* GaAlNP (Pmm2, #25): GGA-PBE GH 65.16 GPa, polycrystalline Young's modulus (Hill) 163.9 GPa
* MnFeNi₆ (Pmm2, #25): MEAM (force field) GH 74.57 GPa, polycrystalline Young's modulus (Hill) 196.3 GPa, Poisson's ratio (Hill) 0.317, longitudinal wave velocity of the polycrystalline aggregate 5.718 km/s, vt (polycrystal) 2.962 km/s, Debye temperature derived from elastic moduli 439.8 K
* hexagonal tungsten trioxide (P6/mmm, #191): PET-OMAD-S (machine-learned potential) GH 111.2 GPa, polycrystalline Young's modulus (Hill) 275.7 GPa, relative total energy (P4/nmm phase taken as zero) 20.18 meV/atom
* InGaSe2 (P-3m1): PET-OMat-S+D3(BJ) (machine-learned potential) GH 15.61 GPa, polycrystalline Young's modulus (Hill) 39.83 GPa, C11 71.98 GPa, C12 24.21 GPa, C13 11.73 GPa, C33 41.26 GPa
* CaGaAlTe4 (I222): MACE-MPA-0 (machine-learned potential) GH 11.93 GPa, polycrystalline Young's modulus (Hill) 30.99 GPa
* Ti₂BSn (P6₃/mmc, #194): PET-OMat-S (machine-learned potential) GH 76.76 GPa, polycrystalline Young's modulus (Hill) 188.5 GPa, C11 214.4 GPa, C12 81.82 GPa, C13 53.82 GPa, C33 231.7 GPa
* Y2Sc3In2N7 (R3m): PET-OMat-S+D3(BJ) (machine-learned potential) GH 109.4 GPa, polycrystalline Young's modulus (Hill) 272.9 GPa, C11 347.9 GPa, C12 107.9 GPa, C13 93.20 GPa, C33 336.3 GPa
* NbSiC₂ (P3m1, #156): SevenNet-0 (machine-learned potential) GH 63.90 GPa, polycrystalline Young's modulus (Hill) 173.8 GPa, C11 312.5 GPa, C12 150.8 GPa, C13 164.9 GPa, C33 280.9 GPa
* CoPtNi₆ (Pmm2, #25): PET-OMat-S (machine-learned potential) GH 77.00 GPa, polycrystalline Young's modulus (Hill) 205.1 GPa
* Cu₂Co₃Ni₃ (P4mm, #99): EAM (force field) GH 72.21 GPa, polycrystalline Young's modulus (Hill) 189.5 GPa, C11 220.2 GPa, C12 142.0 GPa, C13 142.0 GPa, C33 219.9 GPa
* In₂GaPAs₂ (Imm2, #44): GGA-PBE GH 31.16 GPa, polycrystalline Young's modulus (Hill) 78.71 GPa
* cubic Laves phase LuAl₂: SevenNet-l3i5 (machine-learned potential) GH 37.26 GPa, polycrystalline Young's modulus (Hill) 97.31 GPa, C11 128.1 GPa, C12 61.33 GPa, C44 40.11 GPa, Poisson's ratio (Hill) 0.306
* HgSe₂ (Pa3̄, #205): PET-OMAD-S (machine-learned potential) GH 11.73 GPa, polycrystalline Young's modulus (Hill) 32.63 GPa, C11 59.41 GPa, C12 44.78 GPa, C44 16.11 GPa
* ZnHgSe2 (P-4m2): DFT-LDA (remark: doubtful) GH 20.06 GPa, polycrystalline Young's modulus (Hill) 54.48 GPa, C11 94.45 GPa, C12 40.29 GPa, C13 56.04 GPa, C33 82.67 GPa
* EuPbTe₂ (R3̄m, #166): PET-OMat-S (machine-learned potential) GH 19.32 GPa, polycrystalline Young's modulus (Hill) 49.27 GPa, C11 60.08 GPa, C12 19.79 GPa, C13 28.98 GPa, C33 52.82 GPa
* cubic perovskite CaNbO3 (Pm-3m): PET-OMAD-S (machine-learned potential) GH 62.27 GPa, polycrystalline Young's modulus (Hill) 168.5 GPa, C11 388.1 GPa, C12 92.03 GPa, C44 31.73 GPa, Poisson's ratio (Hill) 0.353
* Sc₄GaN₅ (I4/mmm, #139): GGA-PBE GH 142.6 GPa, polycrystalline Young's modulus (Hill) 344.3 GPa, C11 400.7 GPa, C12 63.01 GPa, C13 121.0 GPa
* GaAlAsSb (Pmm2): r2SCAN+D3(BJ) GH 39.15 GPa, polycrystalline Young's modulus (Hill) 98.07 GPa, Poisson's ratio (Hill) 0.252, HV (empirical estimate) 5.912 GPa, longitudinal wave velocity of the polycrystalline aggregate 4.977 km/s
* Hg₃S₂Se (R3, #146): PET-MAD-S 1.6+D3(BJ) (machine-learned potential) GH 12.03 GPa, polycrystalline Young's modulus (Hill) 33.57 GPa, C11 69.61 GPa, C12 47.27 GPa, C13 40.34 GPa, C33 84.45 GPa
* MnCoNi₆ (Pmm2, #25): PET-OMat-S (machine-learned potential) GH 82.35 GPa, polycrystalline Young's modulus (Hill) 209.8 GPa
* LaFeZn₂ (P4/mmm, #123): PET-OMat-S (machine-learned potential) (remark: not the ground state) GH 17.97 GPa, polycrystalline Young's modulus (Hill) 49.32 GPa, C11 64.80 GPa, C12 62.47 GPa, C13 55.41 GPa, C33 116.0 GPa
* GeSi (Fm-3m): CHGNet 0.3.0 (machine-learned potential) GH 22.12 GPa, polycrystalline Young's modulus (Hill) 61.73 GPa, C11 151.3 GPa, C12 71.79 GPa, C44 14.62 GPa, Poisson's ratio (Hill) 0.395
* In2AlAs3 (P3m1): GGA-PBEsol GH 30.16 GPa, polycrystalline Young's modulus (Hill) 77.64 GPa, C11 106.8 GPa, C12 40.83 GPa, C13 34.19 GPa
* Mg2HfZrSi2 (P-3m1): SevenNet-l3i5 (machine-learned potential) GH 23.09 GPa, polycrystalline Young's modulus (Hill) 63.21 GPa, C11 101.2 GPa, C12 81.44 GPa, C13 58.92 GPa, C33 119.6 GPa
* SnSi₂Ge₃ (C222₁, #20): GFN1-xTB (tight binding) GH 33.59 GPa, polycrystalline Young's modulus (Hill) 87.65 GPa, highest zone-center phonon frequency of the computed cell 354.0 1/cm, E − E(C222 ordering) -5.974 meV/atom, Poisson's ratio (Hill) 0.305, HV (empirical estimate) 5.072 GPa
* NaLiTa₂O₆ (R3, #146): MACE-MPA-0 (machine-learned potential) GH 36.39 GPa, polycrystalline Young's modulus (Hill) 93.23 GPa, C11 200.7 GPa, C12 90.24 GPa, C13 18.79 GPa, C33 80.00 GPa
* FePtNi₂ (P2/m, #10): SevenNet-0 (machine-learned potential) GH 56.50 GPa, polycrystalline Young's modulus (Hill) 152.9 GPa, Poisson's ratio (Hill) 0.353, longitudinal wave velocity of the polycrystalline aggregate 4.495 km/s, vt (polycrystal) 2.143 km/s, Debye temperature derived from elastic moduli 309.8 K
* FeCo2NiB2 (Cm): PET-OMat-S (machine-learned potential) GH 109.5 GPa, polycrystalline Young's modulus (Hill) 287.2 GPa, Poisson's ratio (Hill) 0.312, longitudinal wave velocity of the polycrystalline aggregate 7.064 km/s, vt (polycrystal) 3.695 km/s, Debye temperature derived from elastic moduli 596.8 K
* Ni4SiV3 (Pm): PET-OMat-S (machine-learned potential) GH 50.40 GPa, polycrystalline Young's modulus (Hill) 138.9 GPa, Poisson's ratio (Hill) 0.379, longitudinal wave velocity of the polycrystalline aggregate 5.946 km/s, vt (polycrystal) 2.629 km/s, Debye temperature derived from elastic moduli 387.7 K
* Sr₂MnCrO₆ (P4/mmm, #123): PET-OMat-S (machine-learned potential) GH 83.18 GPa, polycrystalline Young's modulus (Hill) 208.6 GPa, C11 223.4 GPa, C12 98.02 GPa, C13 104.1 GPa, C33 211.0 GPa
* MnSnTe₃ (R3, #146): MACE-MPA-0 (machine-learned potential) (remark: doubtful: it relaxed to a cell whose proportions differ from the given one's by over 8%) GH 11.42 GPa, polycrystalline Young's modulus (Hill) 29.36 GPa, C11 47.34 GPa, C12 21.26 GPa, C13 13.54 GPa, C33 26.09 GPa
* HfSi₅N₈ (Pm, #6): SevenNet-l3i5 (machine-learned potential) GH 61.03 GPa, polycrystalline Young's modulus (Hill) 166.1 GPa, Poisson's ratio (Hill) 0.361, longitudinal wave velocity of the polycrystalline aggregate 8.006 km/s, vt (polycrystal) 3.733 km/s, Debye temperature derived from elastic moduli 551.7 K